ReO3 (space group P6322), Ta substituting for Re, under +1.5% of biaxial strain in the (0001) plane, 1 in 6 by DFT (PBE) -> density of states within about 0.4 eV of the Fermi level 0.251 states/eV per atom
ScAl3N4 (space group Pm-3m), neutral Al vacancy, 32-atom cell, from the pure elements by optB86b-vdW (remark: doubtful: it includes the strain energy of another functional's geometry) -> formation energy 6.84 eV